Computed values

formula; symmetry; theory; result
tetragonal Pr2Pd2Pb; P4/mbm; DFT-r2SCAN; resistivity times mean free path along worst axis 21.4 ×10⁻¹⁶ Ω m²
SrIn3; Cmcm; DFT-r2SCAN; "permittivity at 633 nm (ε1) -6.2; permittivity at 633 nm (ε2) 32"